Simulation summary

crystal & space group & functional & N(E_F) [per eV per atom] \\
\hline
Ga2Rh4Y3 & No. 12 & r²SCAN & 0.48 \\
Tm5Co4Si14 & P21/c & r²SCAN & 0.28 \\
Fe3Ti5 & No. 123 & r²SCAN & 0.72 \\
AlCuPtNi & No. 216 & r²SCAN & 0.48 \\
TaVRu2 & P4/mmm & r²SCAN & 0.86 \\
Pt7ScLa2P3 & No. 119 & r²SCAN & 0.34 \\
IrNi2Y2 & No. 15 & r²SCAN & 0.62 \\
CdAu2Y & No. 225 & r²SCAN & 0.48 \\
Ta6WMo5 & Immm & r²SCAN & 0.64 \\
ZnFeSc2 & No. 123 & r²SCAN & 0.92 \\
Sr3Ni2P3 & Cmcm & r²SCAN & 0.29 \\
In3Co2Y2 & No. 12 & r²SCAN & 0.52 \\
Ag2LaSi2 & No. 129 & r²SCAN & 0.32 \\
BiSb2 & No. 12 & r2SCAN+rVV10 & 0.016 \\
CoNi14Pt & Amm2 & r²SCAN & 1.11 \\
Sn2NiNb6 & No. 189 & r²SCAN & 0.59 \\
IrZr2As & No. 11 & r²SCAN & 0.57 \\
Fe2BaP4 & No. 139 & r²SCAN & 0.66 \\
VCo2Ir & P4/mmm & r²SCAN & 0.64 \\
SnAgLa2 & No. 11 & r²SCAN & 0.48 \\
Be4AuCu & No. 216 & r²SCAN & 0.13 \\
PtRhCa & No. 74 & r²SCAN & 0.48 \\
AuCu4Ca & No. 216 & r²SCAN & 0.45 \\
Y2Pd3CuGe4 & P-4m2 & r²SCAN & 0.39 \\
Fe4CoLa2Sr3O15 & No. 166 & r2SCAN+U & 0.096 \\
YRuAl & Pnma & r²SCAN & 0.64 \\
Sc3O2S2 & No. 12 & r²SCAN & 0.39 \\
GaPt6La2Si & No. 59 & r²SCAN & 0.46 \\
Ag2Pd4La3 & No. 12 & r²SCAN & 0.51 \\
AgGe2TeSe2 & No. 36 & r2SCAN+rVV10 & 0.40 \\
AlZnRhHf & No. 216 & r²SCAN & 0.33 \\
AlAgCa & No. 187 & r²SCAN & 0.50 \\